First-principles data

compound & space group & system & theory & result \\
\hline
EuGaO$_{3}$ & C2/m & +1.6% [100] uniaxial strain & PET-OMat-S (machine-learned potential) & energy relative to the unstrained cell 1.170 meV/atom; uniaxial stress, positive in tension 1.596 GPa \\
Zn$_{2}$Sc$_{2}$O$_{5}$ & P6$_{3}$/mmc & (11-20) biaxial strain, ε = -0.75% & rigid-ion Morse (force field) & energy relative to the unstrained cell 0.841 meV/atom; mean in-plane stress, positive in tension -1.427 GPa \\